DFT results

HSE gives wurtzite Al0.67Sc0.33N alloyed with La at 12.5% of the cation sites (stress-free, one quasi-random Al26Sc16La6N48 cell, single domain) (remark: not checked against measurements) an elastic constant C11 of 236 GPa, an elastic constant C12 of 133 GPa, an elastic constant C13 of 117 GPa, an elastic constant C33 of 206 GPa and an elastic constant C44 of 80 GPa.
r2SCAN+rVV10 predicts that wurtzite GaN alloyed with Y at 16.7% of the cation sites ((0001) film at +1% biaxial strain, one quasi-random Ga40Y8N48 cell, single domain) (remark: not checked against measurements) has an elastic constant C11 of 277 GPa, an elastic constant C12 of 125 GPa, an elastic constant C13 of 109 GPa, an elastic constant C33 of 269 GPa and an elastic constant C44 of 80 GPa.
r2SCAN+rVV10 predicts that beryllium- and silicon-codoped wurtzite GaN, with 16.7% and 16.7% of cation sites occupied, respectively (stress-free, one quasi-random Ga32Be8Si8N48 cell, single domain) (remark: not checked against measurements) has an elastic constant C11 of 371 GPa, an elastic constant C12 of 124 GPa, an elastic constant C13 of 96 GPa, an elastic constant C33 of 415 GPa and an elastic constant C44 of 108 GPa.
r2SCAN+rVV10 gives polar Pca2₁ HfO2 containing Gd on 6.25% of cation sites together with compensating O-site vacancies on 1.56% of O sites ((001) film at +2% biaxial strain, one quasi-random Hf30Gd2O63 cell, single domain, axis 1 the long one and 3 along the polarization as counted from fluorite) (remark: not checked against measurements) an elastic constant C11 of 255 GPa, an elastic constant C22 of 364 GPa, an elastic constant C33 of 350 GPa, an elastic constant C23 of 108 GPa, an elastic constant C13 of 72 GPa and an elastic constant C12 of 80 GPa.
LDA gives calcium- and silicon-codoped wurtzite AlN, with 16.7% and 16.7% of cation sites occupied, respectively ((0001) film at -3% biaxial strain, one quasi-random Al32Ca8Si8N48 cell, single domain) (remark: not checked against measurements) an elastic constant C11 of 339 GPa, an elastic constant C12 of 159 GPa, an elastic constant C13 of 113 GPa, an elastic constant C33 of 350 GPa and an elastic constant C44 of 74 GPa.
r2SCAN+rVV10 gives polar orthorhombic (Pca21) HfO2 with Mg on 6.25% of the cation sites and compensating vacancies on 3.12% of the O sites ((111) film at +2% biaxial strain, one quasi-random Hf30Mg2O62 cell, single domain, axis 1 the long one and 3 along the polarization as counted from fluorite) (remark: not checked against measurements) an elastic constant C11 of 302 GPa, an elastic constant C22 of 376 GPa, an elastic constant C33 of 387 GPa, an elastic constant C23 of 119 GPa, an elastic constant C13 of 85 GPa and an elastic constant C12 of 110 GPa.
r²SCAN gives sodium- and scandium-codoped wurtzite ZnO, with 4.17% and 4.17% of cation sites occupied, respectively (stress-free, one quasi-random Zn44Na2Sc2O48 cell, single domain) (remark: not checked against measurements) an elastic constant C11 of 199 GPa, an elastic constant C12 of 123 GPa, an elastic constant C13 of 109 GPa, an elastic constant C33 of 193 GPa and an elastic constant C44 of 37 GPa.
GGA-PBEsol gives polar Pca2₁ HfO2 containing In on 6.25% of cation sites together with compensating O-site vacancies on 1.56% of O sites (stress-free, one quasi-random Hf30In2O63 cell, single domain, axis 1 the long one and 3 along the polarization as counted from fluorite) (remark: not checked against measurements) an elastic constant C11 of 373 GPa, an elastic constant C22 of 385 GPa, an elastic constant C33 of 387 GPa, an elastic constant C23 of 132 GPa, an elastic constant C13 of 119 GPa and an elastic constant C12 of 150 GPa.
r²SCAN predicts that polar Pca2₁ Hf0.5Zr0.5O2 containing La on 6.25% of cation sites together with compensating O-site vacancies on 1.56% of O sites ((111) film at -1% biaxial strain, one quasi-random Hf15Zr15La2O63 cell, single domain, axis 1 the long one and 3 along the polarization as counted from fluorite) (remark: not checked against measurements) has an elastic constant C11 of 361 GPa, an elastic constant C22 of 365 GPa, an elastic constant C33 of 372 GPa, an elastic constant C23 of 124 GPa, an elastic constant C13 of 115 GPa and an elastic constant C12 of 143 GPa.
GGA-PBEsol predicts that wurtzite AlN alloyed with Sc at 16.7% of the cation sites ((0001) film at 0% biaxial strain, one quasi-random Al40Sc8N48 cell, single domain) (remark: not checked against measurements) has an elastic constant C11 of 330 GPa, an elastic constant C12 of 143 GPa, an elastic constant C13 of 124 GPa, an elastic constant C33 of 260 GPa and an elastic constant C44 of 102 GPa.
r2SCAN+rVV10 predicts that wurtzite AlN alloyed with Sc at 37.5% of the cation sites (stress-free, one quasi-random Al30Sc18N48 cell, single domain) has an elastic constant C11 of 305 GPa, an elastic constant C12 of 150 GPa, an elastic constant C13 of 138 GPa, an elastic constant C33 of 191 GPa and an elastic constant C44 of 101 GPa.
GGA-PBEsol gives polar orthorhombic ZrO2 (space group 29) with a cation-site Ce fraction of 6.25% ((111) film at -2% biaxial strain, one quasi-random Zr30Ce2O64 cell, single domain, axis 1 the long one and 3 along the polarization as counted from fluorite) (remark: not checked against measurements) an elastic constant C11 of 393 GPa, an elastic constant C22 of 384 GPa, an elastic constant C33 of 363 GPa, an elastic constant C23 of 136 GPa, an elastic constant C13 of 135 GPa and an elastic constant C12 of 170 GPa.